When the initial uptake of (cyclopentadienyl)tris(dimethylamido)hafnium after the inhibitor 1,2,4-triazole (100 Pa; a full layer wherever it stays) on bare Cu(111) surface relative to amorphous SiO2 with 4.1 OH nm⁻² (precursor at 10 Pa) is calculated with transition-state theory on r²SCAN+rVV10 (no better than guessing on published processes) (remark: this method missed its lab check on sticking probabilities; first steps on ideal surfaces, not a film's selectivity; one patch of a glass that a learned potential made; the slab has a lower form; this approach missed its lab check on selectivity; uptake on Cu(111) is rough), the log10 of the uptake rate on Cu(111) over that on SiO2 (250 °C) is -5.7 and the log10 of the uptake rate on Cu(111) over that on SiO2 (350 °C) is -5.8.